At the PBEsol level, TiO2 in Pnma (remark: doubtful) shows a lowest zone-center optical phonon frequency (negative if imaginary) of 32.11 cm⁻¹.
At the PET-OMAD-S+D3(BJ) (machine-learned potential) level, tetragonal tin(IV) selenide in P42/mnm shows a lowest zone-center optical phonon frequency (negative if imaginary) of -69.89 cm⁻¹.
At the PBE level, a sheet of bismuth trisulfide shows a lowest zone-center optical phonon frequency (negative if imaginary) of 36.41 cm⁻¹.
At the PET-MAD-S 1.6 (machine-learned potential) level, trigonal C2HfSi in P3m1 shows a lowest zone-center optical phonon frequency (negative if imaginary) of 59.06 cm⁻¹.